Y$_3$ScO$_6$ in Ia$\bar{3}$ | r2SCAN | electrons per atom (filled shells, Y 4d): 1.2 | band centre from the valence band top (filled shells, Y 4d): -2.00 eV | electrons per atom (filled shells, Sc 3d): 1.1 | band centre from the valence band top (filled shells, Sc 3d): -1.97 eV | electrons per atom (filled shells, O 2p): 5.0 | band centre from the valence band top (filled shells, O 2p): -1.45 eV
TaAgAu in P4/nmm | r2SCAN | volume: 17.4 Å³/atom
CaPdScO$_4$ in C2/c | r2SCAN | mean electron effective mass: 1.40 m_e
SnTe3 in Cmcm | r2SCAN+rVV10 | interband ε2 (0.5 eV): 53 | interband ε2 (0.75 eV): 33 | interband ε2 (1 eV): 24 | interband ε2 (1.25 eV): 23 | interband ε2 (1.5 eV): 21 | interband ε2 (2 eV): 21
AmHf(BO3)2 in R-3c | r2SCAN | electrons per atom (filled shells, B 2p): 1.0 | band centre from the valence band top (filled shells, B 2p): -8.68 eV | electrons per atom (filled shells, O 2p): 4.9 | band centre from the valence band top (filled shells, O 2p): -6.98 eV
Na2AuAs in Cmcm | r2SCAN | distance to the next valence band: 0.08 eV
UAg2Sr2S6 in C2/m, No. 12 | r2SCAN+rVV10 shifted to the HSE06 gap | refractive index at 589 nm (at 27° from a): 2.71 | refractive index at 589 nm (along b): 3.09 | refractive index at 589 nm (at 14° from c): 3.48
Ca2Ir2AlSn3 in Cm | r2SCAN | colour CIELAB (L*): 73 | colour CIELAB (a*): -1 | colour CIELAB (b*): 3 | colour CIELAB (C*): 4